| crystal | case | method | remark | log10 kf(200 °C) in s⁻¹ | log10 kf(300 °C) in s⁻¹ | log10 kf(400 °C) in s⁻¹ |
|---|---|---|---|---|---|---|
| the reaction Ru(EtCp)(dmpd)* → Ru(cyclo[C(CH2CH3)CCHCHCH])(dmpd)* + H* on Ru(10-15) precovered with 5.9 CO per nm² | 1.69 nm² cell, dmpd: 2,4-dimethylpentadienyl | harmonic transition-state theory on rev-vdW-DF2 | this method missed its lab check on clean surfaces' barriers; the barrier may be too high, as the path starts above the reactants' lowest state; may be too fast, as any rise to the separated fragments isn't counted | -2.4 | 0.4 | 2.4 |